First-principles data

Crystal	Space group	System	Functional	Remark	Result
amorphous In-Ga oxide (In:Ga = 1:2)	-	O atom (neighbours Ga at 1.82 Å (which has 4 O), Ga at 1.85 Å (4 O), In at 2.16 Å (6 O); 3.89 Å from the defect) at an O vacancy (charge +2; the missing O was bonded to 1 In and 2 Ga; nearest metals Ga at 2.1 Å, Ga at 2.2 Å, In at 2.9 Å, In at 3.3 Å and Ga at 3.4 Å), 1 eV broadening, energy scale calibrated to ZnO's measured peak	LAK with a full core hole on r2SCAN geometries	not checked against measurements; a learned potential made the glass	O K-edge absorption cross section at the 1st of 4 peaks 1.23 Mb; cross section at the 2nd of 4 maxima in the O K-edge NEXAFS 0.83 Mb; maximum cross-section of the 3rd of 4 peaks in the O K-edge absorption spectrum 0.76 Mb; O K-edge absorption cross section at the 4th of 4 peaks 0.77 Mb
gaseous GeMeBr	-	name: bromo(methyl)germanium	binary-encounter-Bethe (BEB) theory on Hartree-Fock orbitals with an ωB97M-V threshold	this method missed its lab check	maximum total ionisation cross section by electron impact 10.8 Å²
O vacancy with added 2 H near the interface of SiO2 on relaxed Si0.5Ge0.5(001)	-	0.0 Å deep in a-SiO2, measured from interface 1	TASK	one site in one model; one charge is only metastable; the passivant doesn't stay bonded at the defect; the same calculation in HSE06 missed its lab check	ε(+2/+1) − E_VBM, Si0.5Ge0.5 -0.50 eV; ε(+2/0) − E_VBM, Si0.5Ge0.5 -2.24 eV; ε(+1/0) − E_VBM, Si0.5Ge0.5 -3.98 eV
cubic cobalt silicide (CoSi2)	No. 225	freestanding 1.13 nm thick membrane with (110) surface orientation, made, 6 layers of atoms, upper face decorated with ordered hydrogen adatoms at an areal density of 5 nm⁻²	PBEsol on rescaled r2SCAN geometries	-	Fermi-level DOS normalized per conductor atom 0.421 states/(eV atom)
amorphous oxide with a metal composition of In:Ga:Zn = 4:2:3	-	In atom (bonded to 6 O; 2.52 Å from the defect) at an O vacancy with one H 2.2 Å away (charge -1; as H on metal; the missing O was bonded to 2 In and 2 Ga; the metals nearest to the vacant site are In at 1.5 Å, Zn at 1.7 Å, In at 2.3 Å, Ga at 2.8 Å and Ga at 3.7 Å)	r²SCAN	such values missed their lab check, which had only other elements; a learned potential made the glass; metals trap two of the electrons, and in HSE06 such forms are almost never as stable as charge +1	C_Q (e²qQ/h) of ¹¹⁵In -139 MHz; electric field gradient asymmetry parameter 0.39
pristine tetragonal SrTiO3(001) with SrO termination	-	etch step CCl4(g) → CCl3 (on 1 Sr) + Cl (on 2 Sr), where the CCl3 is held only through its Cl, with no bond from its C to the surface (CCl4 breaking its C-Cl bond), A = 1.21 nm² per surface cell	transition-state theory on rev-vdW-DF2//r2SCAN+rVV10	not checked against measurements; a structure isn't fully relaxed; the path was followed in a higher electronic state	log10(rate/s⁻¹) per free site, from the gas at 1 Torr and 25 °C -5.8; log10(rate/s⁻¹) per free site, from the gas at 1 Torr and 250 °C -2.2; log10(rate/s⁻¹) per free site, from the gas at 1 Torr and 600 °C -0.2; log10 of the surface reaction rate constant in s⁻¹ at 25 °C, from the adsorbed state -4.6; log10 of the surface reaction rate constant in s⁻¹ at 250 °C, from the adsorbed state 3.1; log10 of the surface reaction rate constant in s⁻¹ at 600 °C, from the adsorbed state 7.3
amorphous oxide with a metal composition of In:Ga:Zn = 2:1:2	-	O atom (bonded to 1 In, 1 Ga and 1 Zn; 2.98 Å from the defect) at interstitial H (charge -1; as a hydroxyl; nearest metals In at 2.6 Å, In at 2.7 Å, Ga at 2.7 Å, In at 2.8 Å and In at 3.0 Å)	r²SCAN	not checked against measurements; a learned potential made the glass; it may ionize in a larger cell; metals trap two of the electrons, and in HSE06 such forms are almost never as stable as charge +1; includes a lasting rearrangement of the glass; without the cell's charged background, about 0.2 eV higher per unit of positive charge; with the core hole its sign may differ	O 1s XPS binding energy shift (initial-state approximation) referenced to the mean of all O sites in the defect-free film 0.14 eV; initial-state O 1s core-level shift (CLS) from the same atom's binding energy in the pristine structure -0.05 eV
amorphous oxide with a metal composition of In:Ga:Zn = 1:3:6	-	Ga atom (bonded to 4 O; 3.24 Å from the defect) at an O vacancy (charge +2; the missing O was bonded to 2 Ga and 1 Zn; nearest metals Ga at 2.0 Å, Zn at 2.5 Å, Zn at 3.1 Å, Ga at 3.2 Å and Zn at 3.4 Å)	r²SCAN	such values missed their lab check; a learned potential made the glass; includes a lasting rearrangement of the glass	⁷¹Ga quadrupole coupling C_Q (eQV_zz/h) 17.8 MHz; electric field gradient asymmetry parameter 0.76
solid Fe(C14H8F6) (C14H8F6 has SMILES FC1(F)C(F)(F)C(F)([c-]2cccc2)C1(F)[c-]1cccc1)	-	molecular solid, space group: P21/c, formula units per primitive cell: 4	r2SCAN+rVV10//rev-vdW-DF2	the same calculation in rev-vdW-DF2 missed its lab check on differences between like compounds	ΔE_sub (static, no vibrations) 117.9 kJ mol⁻¹; enthalpy of sublimation at 298 K 112.9 kJ mol⁻¹
zinc-blende SiC (3C, F-43m) with 3.12% Tl substitution on the C sublattice (1.5×10²¹ dopants/cm³)	-	non-SOC calculation, ordered array of neutral impurities, host at its undoped r2SCAN lattice constants	HSE06 on r2SCAN geometries	not checked against measurements	calculated band center of the lowest spin-majority impurity band in the band gap, measured from the valence band maximum 1.32 eV; calculated minimum energy of the lowest spin-majority impurity band in the band gap, measured from the valence band maximum 1.32 eV; calculated EIB,top − E_VBM for the lowest majority-spin in-gap impurity band 2.06 eV; occupation of the lowest in-gap majority-spin impurity band 100 %; localisation on the Tl atom of the lowest majority-spin in-gap impurity band 32 %; weight on atoms neighboring Tl of the lowest majority-spin impurity band in the band gap 27 %
the reaction MoH2(EtCp)2* → MoH2(EtCp)* + (EtCp)* on Mo(110) precovered with 1.7 (EtCp) per nm²	-	1.75 nm² cell	harmonic transition-state theory on r2SCAN+rVV10//rev-vdW-DF2	the same calculation in rev-vdW-DF2 missed its lab check on clean surfaces' barriers; an adsorbate's ring lies on the surface, and has nearly left its metal; only an estimate, as no saddle converged; may be too fast, as any rise to the separated fragments isn't counted	base-10 logarithm of the forward reaction rate constant in s⁻¹ at 200 °C 4.2; base-10 logarithm of the forward reaction rate constant in s⁻¹ at 300 °C 5.7; base-10 logarithm of the forward reaction rate constant in s⁻¹ at 400 °C 6.7
c-BN	-	interstitial As atom, lowest-energy state along the hop path	HSE	a rival form or path lies close; not checked against measurements	lowest diagonal component of the elastic dipole tensor in its principal axes, for charge state -1 and a Fermi level at the valence band edge (positive if it swells the crystal) 46.8 eV; intermediate principal value of the force dipole tensor (elastic dipole, positive for dilation of the crystal) in the -1 charge state, EF at the valence band top 51.8 eV; P_max(q = -1, EF = E_VBM), largest eigenvalue of the elastic dipole tensor (positive = expansion) 82.8 eV
the reaction CCCH2CH2CH(O)CO* → CCCH2CH2CH(C)O* + O* on Ir(100)	-	-	rev-vdW-DF2	this method missed its lab check	intrinsic activation energy of the surface step, from the adsorbed reactant 1.19 eV
O vacancy close to the SiO2/Al0.25Ga0.75N interface for the two polar orientations of Al0.25Ga0.75N	-	1.4 Å into a-SiO2 from interface 1, where SiO2 meets the metal-polar (0001) face of Al0.25Ga0.75N, neighbours: 1 Ga, 2 Si	HSE	one site in one model; a metastable level; includes a wider rearrangement of the stack; this method missed its lab check	ε(-1/-2) − E_VBM, Al0.25Ga0.75N 2.94 eV; EC − Et (-1/-2, Al0.25Ga0.75N) 0.77 eV; -1/-2 CTL referenced to the VBM of amorphous SiO2 3.94 eV; EC − Et (-1/-2, a-SiO2) 3.53 eV
In-Zn-O in the amorphous phase (In:Zn at. ratio 1:1)	-	Zn atom (neighbours O at 2.01, 2.01 and 2.04 Å; H at 1.68 Å; nearest metal Zn at 2.79 Å; 1.68 Å from the defect) at an O vacancy holding one H (charge +1; as H on metal; the missing O was bonded to 2 In and 2 Zn; nearest metals Zn at 1.9 Å, In at 2.1 Å, Zn at 2.6 Å, In at 3.0 Å and In at 3.6 Å)	r²SCAN	such values missed their lab check; a learned potential made the glass	nuclear quadrupole coupling constant C_Q of ⁶⁷Zn -11.4 MHz; electric field gradient asymmetry parameter 0.65
bilayer heterojunction with a PtS2 top layer and a polar CuGaP2Se6 bottom layer	-	√3×√3 overlayer rotated by 30° on a 1×1 polar layer strained to match it, the polar layer's out-of-plane polarization pointing into PtS2, which sits on the side holding the Cu	rev-vdW-DF2 with spin-orbit coupling	not checked against measurements; the polarity is only the starting one, as the polar layer doesn't keep both	VBM w.r.t. upper vacuum, at K (folded supercell zone) -5.477 eV; wavefunction weight on layer 1 from the bottom at the valence band edge Ev 98 %; wavefunction weight on layer 2 from the bottom at the valence band edge Ev 2 %; conduction band minimum relative to the vacuum above (at K in the supercell's folded zone) -4.881 eV; CBM weight on layer 1 from the bottom 88 %; CBM weight on layer 2 from the bottom 12 %
the gas-phase ligand exchange BBr3 + SiH2I2 → BBr2I + SiH2BrI	-	-	r2SCAN-D4//ωB97X-D3(BJ)	not checked against measurements	enthalpy of reaction at 298 K 6.1 kJ mol⁻¹
anatase TiO2 co-doped with 1 Zn on Ti and 2 F on O sites per 16 formula units	-	most stable ordering identified (P-4m2), optimized at zero stress	HSE06 on r2SCAN+rVV10 geometries	not checked against measurements	calculated bandgap 3.64 eV
monoclinic (P21/c) HfO2 with Al on 12.5% of the cation sites and Mo on 6.25% of the cation sites	-	stress-free, one quasi-random Hf26Al4Mo2O64 cell	r2SCAN+rVV10	not checked against measurements	isotropic aggregate bulk modulus, (KV + KR)/2 208 GPa; modulus of rigidity (Hill average) 85 GPa
AlN	P63mc	Cd on Al's site at the threading mixed (a+c) dislocation, Burgers vector 1/3⟨11-23⟩, line along [0001], glide plane (1-100), lowest core structure found, one defect per 10.0 Å of line	HSE06 on r2SCAN geometries	the same calculation in r2SCAN missed its lab check in Si; may not be converged with the cell's size	segregation energy to the dislocation with EF at VBM + 1.35 eV, sign chosen so that positive means attraction 2.74 eV; segregation energy to the dislocation with EF at VBM + 4.15 eV, sign chosen so that positive means attraction 2.21 eV
reaction Al(N(CH3)2)(acac)* → Al(acac)* + N(CH3)2* on Al-terminated Ni2Al3(10-11)	-	acac: acetylacetonate	r2SCAN+rVV10//rev-vdW-DF2	the same calculation in rev-vdW-DF2 missed its lab check	intrinsic activation energy of the surface step, from the adsorbed reactant 0.95 eV
polar orthorhombic (Pca21) ZrO2 with Ba on 3.12% of the cation sites and Nb on 6.25% of the cation sites	-	stress-free, one quasi-random Zr29Nb2BaO64 cell, lowest unconstrained path found for polarization reversal in 32 formula units	r2SCAN+rVV10	not checked against measurements	polarisation switching barrier 29.5 meV per formula unit
cubic ZnSe	-	interstitial Ag atom	r2SCAN with HSE06 band edges	a lower state may be missing	highest stable charge q 1 e; lowest thermodynamically stable charge state 0.00 e
orthorhombic Si2CN4	No. 41	interstitial K atom	HSE	this charge state isn't settled	nearest-neighbour K–N distance, charge state -1 2.58 Å; nearest-neighbour K–N distance, charge state -3 2.67 Å